First-principles data

| compound | space group | method | result |
|---|---|---|---|
| hexagonal CoGe3La2 | P6/mmm, hexagonal | r2SCAN meta-GGA | second-order elastic constant C11 185 GPa; second-order elastic constant C12 51.1 GPa; second-order elastic constant C13 38.0 GPa; second-order elastic constant C33 132 GPa; second-order elastic constant C44 54.6 GPa |
| tetragonal As2NbTi2 | P4/mbm, tetragonal | r2SCAN meta-GGA | second-order elastic constant C11 215 GPa; second-order elastic constant C12 157 GPa; second-order elastic constant C13 104 GPa; second-order elastic constant C33 225 GPa; second-order elastic constant C44 85.6 GPa; second-order elastic constant C66 90.4 GPa |